First-principles data

| Compound | Space group | Case | Functional | Remark | Result |
|---|---|---|---|---|---|
| o-HfO<sub>2</sub> | Pca2<sub>1</sub> | N–N defect pair (N<sub>O</sub>–N<sub>O</sub>), charge +1, at a 3-fold site of O, C1 symmetry | r²SCAN | - | N–N bond length at the defect 1.379 Å; total magnetic moment (spin contribution) 1 μB |
| rhombohedral perovskite AlLaO<sub>3</sub> | - | N–N defect pair (N<sub>O</sub>–N<sub>O</sub>), charge +4, C1 symmetry | HSE06 at r2SCAN's lattice | the structure may be metastable in r2SCAN | N–N bond length at the defect 1.104 Å |
| gallium nitride (GaN) | - | N–Fe defect pair (N<sub>i</sub>–Fe<sub>Ga</sub>), charge 0, Cs symmetry | r²SCAN | - | N–N bond length at the defect 1.325 Å; total magnetic moment (spin contribution) 4 μB |
| ZrO<sub>2</sub>(-111) (monoclinic, hydroxylated, bridging OH at 4.5 nm⁻²) | - | N atom (bonded to N and O) of intact adsorbed N2O, coverage 0.75 per nm² | r2SCAN+rVV10 | - | d_N-N 1.12 Å; length of the N–O bond 1.19 Å; height above the topmost non-hydrogen atom of the adsorbate-free surface 1.5 Å |
| bare Ta(110) | - | N atom (in N2; bonded to N, and to 3 Ta of the surface; one of 2 alike) of reacted N2O (split into N2 (on Ta) and O (on Ta)), coverage 0.81 per nm² | r2SCAN+rVV10 | other products may be lower | d_N-N 1.38 Å; closest N–Ta contact distance to the surface 2.11 Å; longest adsorbate–surface N–Ta bond 2.17 Å; height above the topmost non-hydrogen atom of the adsorbate-free surface 1.3 Å |